[r2SCAN ΔSCF] wurtzite AlN (P63mc), P replacing Al (PAl), charge 0, atom: N with 1 P at 1.78 Å and 3 Al at 1.91 to 1.97 Å, 1.8 Å from the defect (remark: such values missed their lab check): N 1s BE shift vs. pristine crystal = 0.92 eV, initial-state contribution to the N 1s core-level shift relative to the perfect crystal = 1.20 eV, core-hole screening component of the nitrogen 1s XPS chemical shift vs. the defect-free crystal = -0.28 eV
[optB88-vdW//r2SCAN+rVV10] amorphous HfO2 with 6.7 OH per nm², HfI4 adsorbed on a full inhibitor layer of (dimethylamino)trimethylsilane (bound by SiMe3(NMe2) + H* → SiC3H9* + C2H7N; 2.5 per nm²), 1.19 nm² cell (remark: not checked against measurements; one patch of a glass that a learned potential made): E_ads of the molecule (negative = bound) = -0.92 eV